Simulation summary

[vdW-DF3-opt1] ordered MoReS3.5Se0.5 in P3m1: mean density of states in a window of roughly ±0.4 eV centred on E_F = 0.523 states/eV per atom
[PET-MAD-S 1.6 (machine-learned potential)] CaWS4 in P2/c: lowest optical-branch frequency at the BZ center (negative for an imaginary mode) = 69.18 1/cm
[HSE06] ordered In0.2Al0.8As0.8Sb0.2 in I-4m2, (001) plane strained biaxially by +1.6%: volume per atom = 25.5 Å3/atom
[rMS-RPBEl] Ba2Nb5O9 in P4/mmm: calculated band gap E_g = 0.00 eV
[rVV10] C12H10Cl2CdN2O4 in P-1: E_form = -0.48 eV per atom
[GW (G0W0 from r²SCAN)] YNbS4 in I4_1/a: calculated smallest direct gap = 1.935 eV
[r2SCAN] In4Al3NAs6 in R3m, (0001) plane strained biaxially by +1.5%: volume per atom = 24.6 Å3/atom
[PBEsol] MgHg3Se4 in C2/m: E_form = -0.36 eV per atom
[r²SCAN+D3(BJ)+SOC] HfVS4 in C2/m: calculated band gap E_g = 0.00 eV
[PBEsol] NiAg in Pmma, AFM, alternating (010) planes: volume per atom = 13.5 Å3/atom
[LAK] ZrNi2P2 in I4/mmm: mean density of states in a window of roughly ±0.2 eV centred on E_F = 0.330 states/eV per atom
[PBEsol] La4AsS7 in P-4m2: c33 = 146.1 GPa, c44 = 42.57 GPa, Poisson's ratio ν_H in the Hill approximation = 0.279, polycrystalline longitudinal elastic wave velocity v_l = 5.212 km/s, polycrystalline transverse sound velocity = 2.884 km/s, elastic-constant Debye temperature T_D = 341.4 K
[r2SCAN] Mo8Ni in I4/mmm, at the lattice parameters of V8Ni: mean density of states in a window of roughly ±0.2 eV centred on E_F = 0.868 states/eV per atom
[PBEsol] RbIn2TiCl6 in R3, (0001) plane strained biaxially by -0.75%: volume per atom = 30.4 Å3/atom
[MACE-MPA-0 (machine-learned potential)] CaAu3Ga in I4mm (remark: without LO-TO splitting): highest phonon wavenumber at q = 0 (without LO–TO splitting) = 218 1/cm
[r²SCAN+SOC] CoNi2Al3 in P4/mmm: mean density of states in a window of roughly ±0.2 eV centred on E_F = 0.440 states/eV per atom
[GFN1-xTB (tight binding)] Ga6PAs5 in R3: c44 = 23.59 GPa, Poisson's ratio ν_H in the Hill approximation = 0.274, empirical Vickers hardness estimate = 4.589 GPa, polycrystalline longitudinal elastic wave velocity v_l = 4.506 km/s, polycrystalline transverse sound velocity = 2.515 km/s, elastic-constant Debye temperature T_D = 290.1 K
[PBEsol] CoPtPd2Si5 in P3m1, +1.5% uniaxial strain along [0001]: volume per atom = 15.1 Å3/atom
[r2SCAN] Ba4Sr3MgGe4 in Pm, +2.25% biaxial strain in the (001) plane: total energy per atom referenced to zero strain = 4.374 meV per atom, average in-plane stress (tensile positive) = 0.919 GPa
[PBEsol] Pd2Pb3 in P6_3/mmc (remark: without LO-TO splitting): highest phonon wavenumber at q = 0 (without LO–TO splitting) = 162 1/cm
[LDA] HgSnSe in P3m1: lowest optical-branch frequency at the BZ center (negative for an imaginary mode) = 84.28 1/cm
[r2SCAN] Ti2Co4GaAl in P4/mmm, P4/mmm order with 100% unlike pairs: volume per atom = 12.2 Å3/atom
[rVV10] PbZnTe2 in R3m, (0001) plane strained biaxially by +1% (remark: doubtful): CBM effective mass = 0.36 mₑ
[LDA] Zn3SiGe2C3S3 in P31m, P31m-ordered, unlike-pair fraction 67%: calculated band gap E_g = 1.35 eV
[GW (G0W0 from r²SCAN)] SbAlI6 in C2/m: calculated band gap E_g = 3.65 eV
[PBEsol] Zn3Ge in Immm: mean density of states in a window of roughly ±0.4 eV centred on E_F = 0.303 states/eV per atom
[HSE06] Y3GaO6 in Cmc21, -1% biaxial strain in the (001) plane: distance from yttrium to the furthest atom in its first coordination sphere = 2.563 Å, relative change in the (001) interplanar spacing = 0.579 %
[LDA] Ta4Fe2NiPtSn4 in I-4: CBM effective mass = 0.78 mₑ
[LDA] Hf2Co3NiSi4 in P-4m2 (remark: without LO-TO splitting): highest phonon wavenumber at q = 0 (without LO–TO splitting) = 536 1/cm
[HSE06] ordered KTa0.5Nb0.5O3 in Cm, uniaxial strain ∥ [001]: -1% (remark: doubtful): orientationally averaged effective hole mass (harmonic average) = 1.498 mₑ
[HSE06] Hf5C4O in R-3m: E_form = -1.37 eV per atom
[PET-MAD-S 1.6 (machine-learned potential)] CsPtF6 in R-3m: volume per atom = 18.4 Å3/atom